We ran r2SCAN with semicore states on a Ga atom (bonded to 4 O at 1.83 to 1.87 Å) in amorphous InGaZnO4 (cooled at 3 K/ps) (defect-free, quenched sample 4) (remark: such values missed their lab check; a learned potential made the glass) and found that its quadrupole coupling C_Q of ⁷¹Ga is 8.6 MHz.